Simulation summary

MoS2 bilayer capped with a WS2 monolayer and stacked AbA CaC AcA from bottom to top, stacking order: bottom → top, anions: uppercase, in-plane lattices: strained to match by r²SCAN+rVV10 (remark: not checked against measurements) => interlayer charge transfer (electrons moving from layer 1 up to layer 2) -1.79 ×10¹² cm⁻², interlayer charge transfer (electrons moving from layer 2 up to layer 3) -0.84 ×10¹² cm⁻²
a stack of MoSe2, WSe2 and WSe2 (bottom to top) in AbA CaC BcB stacking, sites lettered from the bottom, anions in capitals, strained to a common lattice by r²SCAN+rVV10 (remark: not checked against measurements) => interlayer charge transfer (electrons moving from layer 1 up to layer 2) -2.58 ×10¹² cm⁻², interlayer charge transfer (electrons moving from layer 2 up to layer 3) -1.34 ×10¹² cm⁻²